Calculated properties

Gd2Si2O7 (C2/m) / r2SCAN / bulk modulus: 141 GPa
rhombohedral NiGaGe (R-3m) / r2SCAN / ρ_calc: 7.49 g/cc / energy relative to competing phases: 40 meV per atom / E_coh per atom: 4.05 eV/atom / Fermi-level density of states: 0.32 per eV per atom
CaCrO3 (Pnma) / r2SCAN+U / formation energy from the elements: -2.64 eV/atom
orthorhombic HfTa2O7 (Pnma) / r2SCAN / formation energy from the elements: -3.29 eV/atom
tetragonal Rb2CaMgH6 (P4/mmm) / r2SCAN / formation energy from the elements: -0.41 eV/atom
monoclinic Sr3Sn2Se5 (C2) / r2SCAN+rVV10 / bulk modulus: 41 GPa
tetragonal FePd7 (I4/mmm) / r2SCAN / shear modulus μ: 66 GPa / elastic modulus: 177 GPa
monoclinic LiCuZnGeO4 (Pc) / r2SCAN / average volume per atom: 11.3 Å³/atom
Na2In3Sn2B4N4 (P-6m2) / PBEsol / average volume per atom: 19.9 Å³/atom
orthorhombic KY2CuSe4 (Cmcm) / r2SCAN+rVV10 / net spin moment: 0.00 μ_B/atom
monoclinic ordered ZnGa0.5Al0.5AsS (Pm), (100) facet / r2SCAN / surface energy σ: 0.47 J/m²
hexagonal Nb2ZnC (P63/mmc) / r2SCAN / formation energy from the elements: -0.43 eV/atom
tetragonal LaSc12Zr3N16 (I4/mmm) / r2SCAN / shear modulus μ: 157 GPa / elastic modulus: 377 GPa
tetragonal La2NiO4 (P42/ncm) / r2SCAN+U / surface V_O formation energy: 5.09 eV
orthorhombic NaCoMnO4 (Pmmn), (010) facet, differently terminated / r2SCAN / surface energy σ: 0.69 J/m²
rhombohedral Ti2RuIr2Ge2 (R3m), (01-15) facet / r2SCAN (remark: may be polar) / surface energy σ: 2.10 J/m²
monoclinic MgNiIr5CdB2 (P2/m) / HSE06 / formation energy from the elements: -0.31 eV/atom
tetragonal Mo5Ge3 (I4/mcm) / r2SCAN / ρ_calc: 9.64 g/cc / energy relative to competing phases: 47 meV per atom / E_coh per atom: 5.08 eV/atom / Fermi-level density of states: 0.53 per eV per atom
rhombohedral MgSc8In22TcS48 (R3) / HSE06 / calculated band gap: 1.97 eV
In2Hf3S6 (P-31m) / r2SCAN / shear modulus μ: 18 GPa / elastic modulus: 47 GPa
Fe10Al (I4/mmm), element: Al / r2SCAN / surface energy of the most stable facet and termination: 1.70 J/m² / Φ (lowest-energy face, lowest-energy termination): 3.80 eV / proportion of aluminum on the lowest-energy crystal face as viewed from above: 44 %
trigonal RbScHf2Se6 (P-31m) / r2SCAN / formation energy from the elements: -1.72 eV/atom
orthorhombic Zr3In (Pmma), (116) facet / r2SCAN / WF: 4.12 eV
ScNbO4 (C2/m) / r2SCAN / net spin moment: 0.00 μ_B/atom
orthorhombic Nd5AgCdBi (Fmmm) / PBEsol / bulk modulus: 51 GPa
monoclinic Rb2BaCa2HfO6 (C2/m) / HSEsol / average volume per atom: 15.7 Å³/atom
monoclinic BiMg8RhSn14O40 (Pm) / HSE06 / calculated band gap: 1.48 eV
monoclinic NaYMg2S4 (P2/c) / r2SCAN / formation energy from the elements: -1.88 eV/atom
monoclinic RhIrSi2 (P21), spin-unpolarized / r2SCAN / formation energy from the elements: -0.71 eV/atom
monoclinic Li17MnTiTa17O36 (Cm) / r2SCAN (remark: the magnetic order is undecided) / maximum local moment m_max: 4.08 Bohr magnetons / saturation magnetization: 0.09 T / energy advantage of parallel spin alignment over the best alternative arrangement: 0.0 meV per magnetic atom
Li5MgSbSe2 (Imm2), (010) surface / r2SCAN+rVV10 / surface energy σ: 0.45 J/m²
tetragonal Sc15Zr21B4C36 (P4mm) / r2SCAN / formation energy from the elements: -0.79 eV/atom